Computed values

* 5-layer stack of MoS2 in AbA CaC BcB CbC BaB stacking, stacking notation starts at the bottom, capitals mark anions: rev-vdW-DF2 with spin-orbit coupling (remark: not checked against measurements) mean electrostatic potential at layer 2's atoms minus layer 1's (from the bottom) 71.2 mV, mean electrostatic potential at layer 3's atoms minus layer 2's (from the bottom) 61.6 mV, mean electrostatic potential at layer 4's atoms minus layer 3's (from the bottom) -0.1 mV, mean electrostatic potential at layer 5's atoms minus layer 4's (from the bottom) -69.7 mV
* a 3-layer stack of MoSe2 in AbA CaC AcA stacking, sites lettered from the bottom, anions in capitals: rev-vdW-DF2 with spin-orbit coupling (remark: not checked against measurements) mean electrostatic potential at layer 2's atoms minus layer 1's (from the bottom) 61.2 mV, mean electrostatic potential at layer 3's atoms minus layer 2's (from the bottom) -8.9 mV
* 5-layer stack of WSe2 in AbA BaB CbC BaB AbA stacking, stacking notation starts at the bottom, capitals mark anions: HSE06 on r²SCAN+rVV10 geometries (remark: not checked against measurements) mean electrostatic potential at layer 2's atoms minus layer 1's (from the bottom) 8.1 mV, mean electrostatic potential at layer 3's atoms minus layer 2's (from the bottom) 44.4 mV, mean electrostatic potential at layer 4's atoms minus layer 3's (from the bottom) -44.5 mV, mean electrostatic potential at layer 5's atoms minus layer 4's (from the bottom) -8.1 mV
* 3-layer stack of WSi2N4 in AbBcBbA BcCaCcB CaAbAaC stacking, stacking notation starts at the bottom, capitals mark anions: HSE06 on r²SCAN+rVV10 geometries (remark: not checked against measurements) mean electrostatic potential at layer 2's atoms minus layer 1's (from the bottom) 131.6 mV, mean electrostatic potential at layer 3's atoms minus layer 2's (from the bottom) 124.3 mV
* 5-ML WS2 with AbA/BcB/AbA/BaB/AbA interlayer registry, stacking notation starts at the bottom, capitals mark anions: r²SCAN+rVV10 (remark: not checked against measurements) mean electrostatic potential at layer 2's atoms minus layer 1's (from the bottom) -46.4 mV, electron transfer upward from layer 1 to layer 2 1.67 ×10¹² cm⁻², mean electrostatic potential at layer 3's atoms minus layer 2's (from the bottom) 54.6 mV, electron transfer upward from layer 2 to layer 3 -1.70 ×10¹² cm⁻², mean electrostatic potential at layer 4's atoms minus layer 3's (from the bottom) -0.6 mV, electron transfer upward from layer 3 to layer 4 0.04 ×10¹² cm⁻²